Simulation summary

beta-GaS (P63/mmc) | r2SCAN+D3(BJ) | hole mass (harmonic mean over directions): 0.478 m_e
C$_4$H$_6$N$_4$O$_3$S$_2$ (P$\bar{1}$, triclinic) | DFT (LDA) (remark: doubtful) | hole mass (harmonic mean over directions): 5.998 m_e
BaGa2Se4 (Cccm) | DFT (LDA) | hole mass (harmonic mean over directions): 0.624 m_e
8H-zinc monosulfide | DFT (LDA) | hole mass (harmonic mean over directions): 0.380 m_e [expt.: ZnS (wurtzite, P63mc): hole mass = 0.6 m_e]
Tl2TaSBr5 (I4mm) | EV93 (remark: doubtful) | hole mass (harmonic mean over directions): 1.687 m_e
Cd$_3$MgSSe$_3$ (P3m1, trigonal), (0001) plane strained biaxially by -4.5%, remaining dimensions unchanged | DFT-PBEsol | hole mass (harmonic mean over directions): 0.293 m_e | energy relative to the unstrained cell: 45.84 meV/atom | mean in-plane stress, positive in tension: -6.481 GPa
CaSbAsO6 (P-31m), on the lattice of SrSbAsO6 | DFT (LDA) (remark: doubtful) | hole mass (harmonic mean over directions): 4.891 m_e
C$_3$H$_6$N$_{10}$O$_3$ (P1, triclinic), external pressure of 4 GPa | r2SCAN+D3(BJ) | hole mass (harmonic mean over directions): 1.761 m_e
AgCuO$_4$Y$_2$ (P$\bar{6}$m2, hexagonal) | WC | hole mass (harmonic mean over directions): 4.614 m_e
CsNa2TaSe3O (Cm), at 2 GPa | DFT (LDA) | hole mass (harmonic mean over directions): 1.030 m_e
Cl$_2$H$_4$MnO$_2$ (C2/m, monoclinic) | LDA+U (remark: not the ground state) | hole mass (harmonic mean over directions): 1.327 m_e | largest spin moment on one atom: 4.513 μB
CLu$_2$N$_2$O$_2$ (P6$_3$/mmc, hexagonal) | DFT-PBEsol | hole mass (harmonic mean over directions): 2.356 m_e